alpha-Ge, Ga_Ge-O_i | HSE06 | net spin moment (charge -1): 0 μB
ZrAuIn (F-43m), (311) surface, a half layer of Au termination above In, from the bulk band edges | r²SCAN | electron affinity: 4.0 eV
LaInPO (R-3m), (0001) surface, ending in O over La | r²SCAN | surface energy: 0.9 J/m2
RbNbO3 (P-1), (001) surface, a half layer of Rb termination above Rb and O, from the bulk band edges | r²SCAN | ionization potential: 4.4 eV